Calculated properties

CdKTl (Imma) / DFT (r2SCAN) / density: 6.29 g/cm³ / energy above competing phases: 58 meV/atom / cohesive energy: 1.44 eV/atom / states at Fermi level: 0.47 per eV per atom
AuTi (P4/nmm), spin polarization neglected / DFT (r2SCAN) / density: 12.01 g/cm³ / cohesive energy: 4.41 eV/atom / states at Fermi level: 1.35 per eV per atom